Computed values

| formula | space group | system | functional | remark | hole mass (harmonic mean over directions) [m_e] |
|---|---|---|---|---|---|
| monoclinic C₇H₅P | Pc | - | rVV10 | doubtful | 2.511 |
| triclinic BiPTe₂S₄ | P1 | - | TASK | doubtful | 1.314 |
| orthorhombic LaTaO₄ | Pbca | - | GGA-PBEsol | - | 0.919 |
| CaTiF6 | Fm-3m | +1% biaxial strain in the (001) plane | GGA-PBEsol | doubtful | 4.783 |